First-principles data

interstitial H near the interface of Al2O3 on cation-terminated In0.5Ga0.5As(001), 0.6 Å into the amorphous Al2O3 from interface 1, the upper cation-terminated (001) face of In0.5Ga0.5As against Al2O3, bonded to 1 O at charge +1, bonded to 1 O at charge -1 by r2SCAN meta-GGA (remark: one site in one model; one charge is only metastable; includes a wider rearrangement of the stack; the H stays a proton, with its electrons on the stack's own atoms; the same calculation in HSE06 missed its lab check) -> thermodynamic charge transition level ε(+1/-1) referenced to the In0.5Ga0.5As valence band maximum 0.94 eV